Simulation summary

MoOF$_4$* → MoF$_4$* + O* on Mo(111) was studied in rev-vdW-DF2 (remark: it probably has a faster way to split; a reactant or product has no intact minimum; further bonds break past the saddle), where its transition-state Mo–O bond length for the bond being broken equals 2.81 Å, its magnitude of the TS imaginary frequency with the slab atoms held fixed equals 219 cm-1, its net adsorbate charge at the transition state from Bader analysis equals -2.30 e and its zero-point energy contribution to the forward activation barrier equals -0.04 eV.